Calculated properties

compound	symmetry	case	theory	result	measured
NbOSe	P6_3mc	-	PBE+D3(BJ)	N(E) within ~0.2 eV of E_F 1.227 states/eV per atom	-
beta-silicon nitride	-	neutral vacancy on the N sublattice (site 1 of 2), periodic cell with 28 atoms	DFT (PBE)	net spin magnetization integrated over the cell 1 Bohr magnetons; largest local spin magnetic moment μ_spin 0.051 Bohr magnetons	-
WSeTe	P-6m2	-	WC	calculated maximum gap around the Fermi energy 0.663 eV; calculated energy gap between occupied and unoccupied states 0.663 eV	-
Zn3PbBa2O6	C2	-	MACE-MPA-0 (machine-learned potential)	highest Γ-point phonon frequency of the simulation cell 568.2 cm-1; mixing enthalpy with respect to P3121 BaZnO2 and P3121 PbZnO2 -1.590 meV per atom	-
ZrHf2C3	Immm	(001) surface, 4.9 Å thick film	PET-OMat-S (machine-learned potential)	specific surface energy 3.5 J/m^2	-
B2 cobalt aluminide	Pm-3m	(110) surface, 11.9 Å thick film	DFT-LDA	N(E) within ~0.2 eV of E_F 0.475 states/eV per atom	-
BN (boron nitride)	Fmm2	two-dimensional (2D) nanosheet, 2 ML	HSE03	calculated electronic band gap 5.2 eV	BN (hexagonal, P63/mmc): band gap = 5.9 eV (monolayer, 298 K, approximate value)
ordered Ga0.4Al0.6Sb	C2	(100) surface, 4.8 Å thick film	DFT (PBEsol)	specific surface energy 0.9 J/m^2	-